DFT results

PBEsol at r2SCAN's lattice run on CaF2 in Fm-3m, O on F's site next to interstitial F, charge 0, C3v symmetry (remark: the ground state's spin is unsure; the defect has a further local mode, which wasn't calculated) finished: bond length O-F (at the defect) = 1.472 Å